Calculated properties

Mg3 N8 Si4 Zn1 [R-3m]; DFT (PBEsol) (remark: doubtful: it includes the strain energy of another functional's geometry); energy of mixing ΔE_mix (reference states: ZnSiN2 and MgSiN2, both in space group R-3m): -7.189 meV per atom